Calculated properties

r2SCAN+SOC run on Al3Cu2 (P-3m1) finished: N(E) within ~0.4 eV of EF = 0.226 states/eV per atom
TM run on ordered Cd0.75Zn0.25Se0.5Te0.5 (Pm), S(Se) center (next to 3 Cd and 1 Zn), 1 in every 8 substituted (remark: doubtful: it includes the strain energy of another functional's geometry) finished: substitution energy = -0.12 eV
HSEsol run on FeS4Sc2 (I4_1/amd), neutral Li(i) center, 28-site supercell finished: total magnetization of the cell = 15 μB, largest local magnetic moment (spin contribution) = 3.438 μB
r2SCAN+SOC run on AlCuLu (P31m) finished: N(E) within ~0.4 eV of EF = 0.460 states/eV per atom
SG4 run on GeSSe3Zr (Cmc2_1) finished: direction-averaged hole mass mh (harmonic mean) = 0.557 m_e
HSE12s run on L12 Rh3Ti finished: N(E) within ~0.4 eV of EF = 0.566 states/eV per atom
r2SCAN+SOC run on SrZn2Al5 (Immm), (010) surface, 11.0 Å film (remark: doubtful: it includes the strain energy of another functional's geometry) finished: surface energy σ = 0.90 J/m2
hybrid DFT (HSE06) run on Ba2CaO6Ru(110) slab (Fm-3m), 8.8 Å thin film (remark: not the ground state; doubtful: it includes the strain energy of another functional's geometry) finished: surface energy σ = 0.73 J/m2
B1WC run on Na2LaYTe3S (Pm) (remark: doubtful: it includes the strain energy of another functional's geometry) finished: ΔH_mix relative to Na2LaYS4 (P2/m) and Na2LaYTe4 (P2/m) = 35.25 meV per atom
DFT (LDA) run on Ga3Al2SbN3As3 (P31m), (10-10) surface, 15.4 Å film finished: E_vac − E_CBM = 4.41 eV
MVS run on SrHI (strontium hydride iodide) (P4/nmm), nanosheet, layer count 2 finished: E_vac − E_CBM = 2.35 eV
HSE12 run on Mg6Se5Te (C2/m) (remark: doubtful) finished: direction-averaged hole mass mh (harmonic mean) = 0.593 m_e
hybrid DFT (HSE06) run on GeRh4TiZn2 (P4/mmm), neutral Ti(Rh) center, 32-site supercell, all Δμ = 0 relative to the elemental phases (remark: doubtful: it includes the strain energy of another functional's geometry) finished: defect formation enthalpy ΔHf = 2.13 eV
DFT-PBEsol run on GeLaRu (P4/nmm), neutral H(i) center, 24-site supercell finished: N(E) within ~0.4 eV of EF = 0.664 states/eV per atom
BEEF-vdW run on AlCa4Sn3(101) slab (I4/mcm), 13.3 Å thin film finished: N(E) within ~0.2 eV of EF = 0.314 states/eV per atom
hybrid DFT (HSE06) run on Fe4TaZn (F-43m), neutral V(Ta) center, 24-site supercell finished: N(E) within ~0.4 eV of EF = 0.473 states/eV per atom, spin polarization around the Fermi energy = -27.64 %, total magnetization of the cell = 39.02 μB, largest local magnetic moment (spin contribution) = 2.883 μB